Calculations on Ni solutes at the symmetric Σ11 (113)[1-10] tilt boundary in fcc Cu (substituted for Cu, areal solute concentration 4.72 atoms/nm²) with PBEsol + Landauer transport (remark: the same calculation in r2SCAN missed its lab check on pure metals' clean boundaries; the solute hardly binds there; the solute's site lies off the boundary plane; may not be converged) yield a RA_doped − RA_clean of 0.066 fΩ m², a resistance-area product of 0.131 fΩ m², a ⟨R⟩, average electron reflection probability of 13.0 % and a G/A (Landauer) of 0.9891 ×10¹⁵ S/m². With r2SCAN + Landauer transport, we obtain for NiAl (CsCl prototype) with Al replaced by Ti at the Σ5 [001](310) STGB (areal solute density 1.29 atoms/nm²) (remark: this method missed its lab check on pure metals' clean boundaries; may not be converged) a RA_doped − RA_clean of 0.165 fΩ m², a resistance-area product of 0.740 fΩ m², a ⟨R⟩, average electron reflection probability of 42.6 % and a G/A (Landauer) of 0.5751 ×10¹⁵ S/m². With r2SCAN + Landauer transport, we obtain for tungsten at the Σ5 [001](310) symmetrical tilt grain boundary in fcc iridium (substituted for Ir, areal solute concentration 1.07 atoms/nm²) (remark: this method missed its lab check on pure metals' clean boundaries; may not be converged) a RA_doped − RA_clean of 0.044 fΩ m², a resistance-area product of 0.833 fΩ m², a ⟨R⟩, average electron reflection probability of 63.0 % and a G/A (Landauer) of 0.7564 ×10¹⁵ S/m². Calculations on an interstitial O impurity at the (1 -4 0)/(-10 -2 7) asymmetric Σ51 boundary, 48.9°, in bcc Mo (MLIP stability rank 10/121 (rank 1 most stable), solute coverage 0.81 atoms/nm²) with PBEsol + Landauer transport (remark: the same calculation in r2SCAN missed its lab check on pure metals' clean boundaries; the solute changed the boundary's structure) yield a RA_doped − RA_clean of 0.012 fΩ m², a resistance-area product of 0.993 fΩ m², a mean electron reflectivity seen from the (1 -4 0) grain of 56.6 %, a mean electron reflectivity seen from the (-10 -2 7) grain of 54.3 % and a G/A (Landauer) of 0.5581 ×10¹⁵ S/m².